Calculated properties

monoclinic SrAl2O4 [C2], (010) plane strained biaxially by +0.75% by PBEsol → ε(0) 12
tetragonal ScZr4Cu [P4/mmm] by r2SCAN → ρ_0 × λ (∥ c) 35.37 10⁻¹⁶ Ω m²